| crystal | space group | functional | volume per atom [Å3/atom] |
|---|---|---|---|
| Sr2CaGaO | P4/mmm | r2SCAN+rVV10 | 25 |
| K5I4Cl | Immm | r2SCAN+rVV10 | 40 |
| CaLaPt2Zn2 | P-3m1, trigonal | r²SCAN | 21 |
| MgZrPd2 | Fm-3m, cubic | r²SCAN | 17 |
| Cs4RhO5 | I4, tetragonal | r²SCAN | 23 |
| RbNiRuCl6 | P312, trigonal | r2SCAN+U+rVV10 | 27 |
| ScCu5Al2 | P4/mmm, tetragonal | r²SCAN | 14 |
| Mg3RuZn8 | P3m1, trigonal | r²SCAN | 15 |